Simulation summary

compound  symmetry  system  functional  remark  γ_surf [J/m²]
SnCd2Se2Te  P3m1  (11-20) surface, 8.4 Å film  DFT-PBEsol  -  0.37
GeC5  P3m1  (11-20) surface, 8.3 Å film  SCAN  doubtful: it includes the strain energy of another functional's geometry  0.69